Simulation summary

Crystal; Symmetry; Method; DOS at the Fermi level [per eV per atom]
SrCd2Ga2; I4/mmm; DFT-r2SCAN; 0.32
CoRh2Te2; Ibam; DFT-r2SCAN; 0.60
Ba2MgFeO6; Fm-3m; r2SCAN+U; 0.45
Mg2Fe3Ge4; Fmmm; DFT-r2SCAN; 0.45
PdCuAu5; Cmmm; DFT-r2SCAN; 0.31
CaZn3Al; I4mm; DFT-r2SCAN; 0.39
Sc5Ir4In; P4/mmm; DFT-r2SCAN; 0.23
Ta5Ge3C; P63/mcm; DFT-r2SCAN; 0.31
Ta2NiB2; P4/mbm; DFT-r2SCAN; 0.46
Cu2Au6Al; C2/m; DFT-r2SCAN; 0.27
SrRhCu; Imma; DFT-r2SCAN; 0.63
Mg4NiPt5; P4/mmm; DFT-r2SCAN; 0.45